{"compound": "orthorhombic N₂NbTa", "space_group": "Pmma, #51", "system": "uniaxial strain ∥ [010]: +1%", "method": "DFT-PBE", "mean density of states in a window of roughly ±0.2 eV centred on EF [states/eV per atom]": 0.187, "E(ε) − E(0) [meV per atom]": 1.556, "longitudinal stress in uniaxial tension (+) or compression (−) [GPa]": 5.118}
{"compound": "trigonal Pd₂Pt", "space_group": "P3̄m1, #164", "method": "DFT-PBEsol", "mean density of states in a window of roughly ±0.2 eV centred on EF [states/eV per atom]": 1.949, "mean magnitude of the group velocity on the Fermi surface [10⁵ m/s]": 3.111}
{"compound": "1T-MnTe2", "space_group": "P-3m1", "method": "DFT (LDA)", "mean density of states in a window of roughly ±0.2 eV centred on EF [states/eV per atom]": 0.772, "mean magnitude of the group velocity on the Fermi surface [10⁵ m/s]": 3.211, "spin polarisation in the vicinity of the Fermi level [%]": -52.01, "largest atomic spin magnetic moment [Bohr magnetons]": 2.246, "energy relative to the Pa3̄ phase [meV per atom]": -8.22, "measured": "MnTe2 (pyrite, Pa-3): ordered moment = 5 μB (for Mn)"}
{"compound": "orthorhombic GeNiPdSi", "space_group": "Pmm2, #25", "method": "WC", "mean density of states in a window of roughly ±0.2 eV centred on EF [states/eV per atom]": 0.312, "mean magnitude of the group velocity on the Fermi surface [10⁵ m/s]": 6.113}
{"compound": "HfZrTiN3", "space_group": "P3m1", "method": "DFT-PBE", "mean density of states in a window of roughly ±0.2 eV centred on EF [states/eV per atom]": 0.358}
{"compound": "CrMn3Ge4", "space_group": "R3", "method": "DFT (r2SCAN)", "mean density of states in a window of roughly ±0.2 eV centred on EF [states/eV per atom]": 0.436, "spin polarisation in the vicinity of the Fermi level [%]": -35.94, "largest atomic spin magnetic moment [Bohr magnetons]": 2.809}
{"compound": "rhombohedral N₄Nb₂TiZr", "space_group": "R3m, #160", "system": "biaxial ε∥ = +1%, (0001) plane", "method": "optB86b-vdW", "mean density of states in a window of roughly ±0.2 eV centred on EF [states/eV per atom]": 0.407}
{"compound": "cubic Al₂NiRu", "space_group": "Fm3̄m, #225", "method": "DFT-PBE", "mean density of states in a window of roughly ±0.2 eV centred on EF [states/eV per atom]": 0.410, "mean magnitude of the group velocity on the Fermi surface [10⁵ m/s]": 4.419}
{"compound": "orthorhombic AuITe₂", "space_group": "Pmma, #51", "system": "biaxial ε∥ = +3%, (010) plane", "method": "PBE+D3", "remark": "doubtful", "mean density of states in a window of roughly ±0.2 eV centred on EF [states/eV per atom]": 0.133}
{"compound": "orthorhombic AsCu₃S₂Se₂", "space_group": "Cmm2, #35", "method": "DFT-PBEsol", "mean density of states in a window of roughly ±0.2 eV centred on EF [states/eV per atom]": 0.261}
{"compound": "tetragonal TaW₂", "space_group": "I4/mmm, #139", "method": "rSCAN", "mean density of states in a window of roughly ±0.2 eV centred on EF [states/eV per atom]": 0.357, "mean magnitude of the group velocity on the Fermi surface [10⁵ m/s]": 8.144}
{"compound": "hexagonal BaTe₃Zr", "space_group": "P6₃/mmc, #194", "method": "DFT-PBE", "mean density of states in a window of roughly ±0.2 eV centred on EF [states/eV per atom]": 0.389}
{"compound": "TaZrTe4", "space_group": "P2/m", "system": "on the lattice of TaPtTe4", "method": "DFT-PBE", "mean density of states in a window of roughly ±0.2 eV centred on EF [states/eV per atom]": 0.574}
{"compound": "rhombohedral BiIn₂P", "space_group": "R3m, #160", "system": "uniaxial strain ∥ [112̄0]: -2.4%", "method": "revTPSS", "mean density of states in a window of roughly ±0.2 eV centred on EF [states/eV per atom]": 0.153, "mean magnitude of the group velocity on the Fermi surface [10⁵ m/s]": 4.099}
{"compound": "hcp Ag", "space_group": "P6₃/mmc, #194", "method": "DFT (r2SCAN)", "mean density of states in a window of roughly ±0.2 eV centred on EF [states/eV per atom]": 0.273, "mean magnitude of the group velocity on the Fermi surface [10⁵ m/s]": 14.18}
{"compound": "Heusler MnNi2Ge", "space_group": "Fm-3m", "method": "SCAN", "mean density of states in a window of roughly ±0.2 eV centred on EF [states/eV per atom]": 0.538, "mean magnitude of the group velocity on the Fermi surface [10⁵ m/s]": 5.101, "spin polarisation in the vicinity of the Fermi level [%]": -19.52, "largest atomic spin magnetic moment [Bohr magnetons]": 3.796}